DFT results

With DFT-r2SCAN, we obtain for Y5InSn2 in I4/mcm, No. 140 an avg. Bader vol. (Y) of 20.3 Å^3, an avg. Bader vol. (In) of 48.7 Å^3 and an avg. Bader vol. (Sn) of 39.4 Å^3.
Calculations on Cs2SnSe2S in C2/m, No. 12 with r²SCAN+rVV10 yield an avg. Bader vol. (Cs) of 40.5 Å^3, an avg. Bader vol. (Sn) of 20.5 Å^3, an avg. Bader vol. (Se) of 45.5 Å^3 and an avg. Bader vol. (S) of 36.6 Å^3.
Calculations on C5H12ClN in P21/c, No. 14 with r²SCAN+rVV10 yield an avg. Bader vol. (C) of 10.1 Å^3, an avg. Bader vol. (H) of 5.7 Å^3, an avg. Bader vol. (N) of 12.6 Å^3 and an avg. Bader vol. (Cl) of 33.6 Å^3.
With DFT-r2SCAN, we obtain for MgTi5Mn4 in P4/mmm, No. 123 an avg. Bader vol. (Mg) of 9.7 Å^3, an avg. Bader vol. (Ti) of 12.1 Å^3 and an avg. Bader vol. (Mn) of 18.4 Å^3.
Calculations on La8Pd5Pt in I-4, No. 82 with DFT-r2SCAN yield an avg. Bader vol. (La) of 24.5 Å^3, an avg. Bader vol. (Pd) of 31.6 Å^3 and an avg. Bader vol. (Pt) of 33.4 Å^3.
With DFT-r2SCAN, we obtain for CaPd3Bi3 in C2/m, No. 12 an avg. Bader vol. (Ca) of 14.6 Å^3, an avg. Bader vol. (Pd) of 21.2 Å^3 and an avg. Bader vol. (Bi) of 28.7 Å^3.
With r²SCAN+U, we obtain for NaFe3V3O12 in P1, No. 1 an avg. Bader vol. (Na) of 9.1 Å^3, an avg. Bader vol. (Fe) of 8.7 Å^3, an avg. Bader vol. (V) of 7.5 Å^3 and an avg. Bader vol. (O) of 15.5 Å^3.
With DFT-r2SCAN, we obtain for La3ON2 in Immm, No. 71 an avg. Bader vol. (La) of 20.3 Å^3, an avg. Bader vol. (O) of 14.5 Å^3 and an avg. Bader vol. (N) of 16.5 Å^3.
Calculations on Fe2Pt in C2/m with DFT-r2SCAN yield an avg. Bader vol. (Fe) of 10.8 Å^3 and an avg. Bader vol. (Pt) of 18.6 Å^3.
Calculations on La4Pd2N in C2/m with DFT-r2SCAN yield an avg. Bader vol. (La) of 25.3 Å^3, an avg. Bader vol. (Pd) of 29.9 Å^3 and an avg. Bader vol. (N) of 15.8 Å^3.
Calculations on RaMnH9 in P63/mmc, No. 194 with DFT-r2SCAN yield an avg. Bader vol. (Ra) of 29.9 Å^3, an avg. Bader vol. (Mn) of 8.7 Å^3 and an avg. Bader vol. (H) of 7.9 Å^3.
Calculations on C13H15BrO3 in P21, No. 4 with r²SCAN+rVV10 yield an avg. Bader vol. (C) of 9.4 Å^3, an avg. Bader vol. (H) of 6.3 Å^3, an avg. Bader vol. (O) of 15.0 Å^3 and an avg. Bader vol. (Br) of 32.2 Å^3.
Calculations on KGeBS4 in P21, No. 4 with DFT-r2SCAN yield an avg. Bader vol. (K) of 22.7 Å^3, an avg. Bader vol. (Ge) of 12.8 Å^3, an avg. Bader vol. (B) of 3.9 Å^3 and an avg. Bader vol. (S) of 31.5 Å^3.
Calculations on PtVTe4 in C2/m, No. 12 with r²SCAN+rVV10 yield an avg. Bader vol. (Pt) of 19.9 Å^3, an avg. Bader vol. (V) of 11.9 Å^3 and an avg. Bader vol. (Te) of 32.4 Å^3.
Calculations on Ca2Rh4Sb3As in P-4m2, No. 115 with DFT-r2SCAN yield an avg. Bader vol. (Ca) of 14.3 Å^3, an avg. Bader vol. (Rh) of 21.6 Å^3, an avg. Bader vol. (Sb) of 23.4 Å^3 and an avg. Bader vol. (As) of 20.0 Å^3.
Calculations on MgZr4Rh5 in P4/mmm, No. 123 with DFT-r2SCAN yield an avg. Bader vol. (Mg) of 5.7 Å^3, an avg. Bader vol. (Zr) of 13.3 Å^3 and an avg. Bader vol. (Rh) of 22.6 Å^3.